Simulation summary

Ru [P63/mmc], F-F pair (F off-centre on a vacant Ru site), 96-site supercell
functional: r2SCAN meta-GGA
remark: the two sharing one site, which wasn't tried, may be lower
d(F–F) in the lowest-energy structure found: 2.22 Å